crystal  space group  system  observed  method  remark  surface formation energy [J/m²]
indium aluminum antimonide (InAl4Sb5)  R3m  (11-20)-oriented surface, film 8.8 angstroms in thickness  -  PET-OMat-S (machine-learned potential)  -  0.48
FeCo2Ni2  I4/mmm  (110) surface, 7.0 Å film  -  PBE  -  2.30
(001) pyrite-type gold diantimonide surface  -  film 13.6 angstroms in thickness  -  r2SCAN+D4  doubtful: it includes the strain energy of another functional's geometry  0.54
Ta2WMo2  Fmmm  (010) surface, 9.1 Å film  -  LDA  doubtful: it includes the strain energy of another functional's geometry  3.26
Sc2OSSe  P63mc  (11-20) surface, 7.1 Å film  -  LDA  doubtful: it includes the strain energy of another functional's geometry  0.80
platinum nickel silicide (PtNiSi)  F-43m  (110)-oriented surface, film 9.7 angstroms in thickness  -  PBEsol  -  1.73
TaWN2  P3m1  (11-20) surface, 6.1 Å film  -  PBEsol  -  1.48
(110) TiNbCN surface  P4/mmm  film 4.3 angstroms in thickness  -  r2SCAN  doubtful: it includes the strain energy of another functional's geometry  1.46
(100) ZrCuSiP surface  P4/nmm  film 5.3 angstroms in thickness  -  r2SCAN  doubtful: it includes the strain energy of another functional's geometry  2.02
β-Sn3N4  P63/m  (0001) surface, 5.2 Å film  -  PET-OMAD-S+D3(BJ) (machine-learned potential)  -  1.95
tungsten iron cobalt phosphide (WFeCo2P2)  Pmn2_1  (100)-oriented surface, film 7.2 angstroms in thickness  -  MACE-MPA-0 (machine-learned potential)  -  2.06
MgZn3S3Se  Cm  (010) surface, 7.8 Å film  -  PBEsol  -  0.44
KMgBi intermetallic  P4/nmm  (100)-oriented surface, film 9.7 angstroms in thickness  -  PBEsol  -  0.43
(100) α-molybdenum digermanide surface  -  film 6.3 angstroms in thickness  -  r2SCAN  doubtful: it includes the strain energy of another functional's geometry  1.88
(0001) hcp iron surface  -  film 9.5 angstroms in thickness  Fe (bcc, Im-3m): mean surface energy 2.1 J/m²  PET-OMAD-S (machine-learned potential)  -  2.80
CaMg2Bi2 intermetallic  P-3m1  (0001)-oriented surface, film 22.8 angstroms in thickness  -  PET-OMat-S+D3(BJ) (machine-learned potential)  -  0.70
hafnium zirconium nitride (HfZrN2)  P-6m2  (11-20)-oriented surface, film 9.4 angstroms in thickness  -  PBE  doubtful: it includes the strain energy of another functional's geometry  2.50
scandium aluminum nitride (ScAlN2)  R-3m  (11-20)-oriented surface, film 9.2 angstroms in thickness  -  WC  doubtful: it includes the strain energy of another functional's geometry  2.76
K2HgO2  I4/mmm  (100) surface, 3.9 Å film  -  MACE-MPA-0+D3(BJ) (machine-learned potential)  -  0.47
NiAl2 intermetallic  P2_1/m  (010)-oriented surface, film 5.6 angstroms in thickness  -  optB88-vdW  doubtful: it includes the strain energy of another functional's geometry  1.24
(10-10) wurtzite gallium antimonide surface  P6_3mc  film 3.7 angstroms in thickness  -  PBEsol  -  0.43
strontium calcium bismuth oxide (Sr2Ca2Bi2O)  Imm2  (100)-oriented surface, film 7.2 angstroms in thickness  -  PET-OMat-S (machine-learned potential)  -  0.62
GeSi3O8  Immm  (010) surface, 9.0 Å film  -  PBE+D3(BJ)  doubtful: it includes the strain energy of another functional's geometry  1.71
RuPtAuCu intermetallic  Pmm2  (110)-oriented surface, film 9.0 angstroms in thickness  -  PET-OMat-S (machine-learned potential)  -  1.36
(100) anatase-type zirconium dioxide surface  -  film 10.1 angstroms in thickness  ZrO2 (amorphous): mean surface energy 0.7 J/m² (surface enthalpy, derived from calorimetric data)  AM05  doubtful: it includes the strain energy of another functional's geometry  0.99
titanium molybdenum silicide (TiMoSi2)  Pmn2_1  (100)-oriented surface, film 5.9 angstroms in thickness  -  r2SCAN  doubtful: it includes the strain energy of another functional's geometry  1.99
magnesium copper zinc oxide (MgCuZnO3)  P3m1  (11-20)-oriented surface, film 9.6 angstroms in thickness  -  r2SCAN  doubtful: it includes the strain energy of another functional's geometry  1.08
ditantalum silicide (Ta2Si)  I4/mcm  (101)-oriented surface, film 7.8 angstroms in thickness  -  PBEsol  -  2.84
zinc germanium nitride (ZnGeN2)  R3m  (11-20)-oriented surface, film 8.1 angstroms in thickness  -  PBE  -  1.09
cadmium manganese telluride (CdMnTe2)  P3m1  (11-20)-oriented surface, film 9.0 angstroms in thickness  -  PBEsol  not the ground state  0.29
AgAu2 intermetallic  Immm  (010)-oriented surface, film 10.2 angstroms in thickness  -  LDA  doubtful: it includes the strain energy of another functional's geometry  1.36
pyrite-type SiP2  Pa-3  (001) surface, 8.5 Å film  -  optB86b-vdW  doubtful: it includes the strain energy of another functional's geometry  0.81